Computed values

According to r²SCAN, MgAg3Ga3 in R-3 has a calculated band-gap energy of 0.00 eV.
At the HSE06 level, the (0001) face of rhombohedral ScIr2Ga4 in R-3m, No. 166 (6.9 Å thick) shows a calculated band-gap energy of 0.00 eV.